Computed values

Within PBEsol, the band of the rock of NH2 bonded to Si (mixed with the motion of the slab's own bonds; 7 modes per cell) at the reacting site before the step N-H* + HfCl4 → N-HfCl3* + HCl on α-cristobalite SiO2(101) surface with 4.9 NH2/nm² (1.6 nm² per periodic cell) (remark: not checked against measurements; one of several forms of this termination; rough, from few k-points) is found to have an I_IR per cell (in-plane, x + y) of 850 km/mol.